Simulation summary

Formula & System & Functional & Remark & Energy relative to the polar Pca21 phase [meV per formula unit] \\
\hline
Zn-doped, O-deficient tetragonal ZrO$_2$ (P42/nmc) with Zn on 6.25% of cation sites and compensating vacancies on 3.12% of O sites & σ = 0, single SQS configuration, Zr$_{30}$Zn$_2$O$_{62}$ & DFT (PBEsol) & the same calculation in r2SCAN+rVV10 missed its lab check & -15.9 \\
antipolar orthorhombic (Pbca) Hf0.5Zr0.5O2 with Ce on 25% of the cation sites & stress-free, one quasi-random Hf12Zr12Ce8O64 cell & HSE06 on r2SCAN+rVV10 geometries & not checked against measurements & 5.6 \\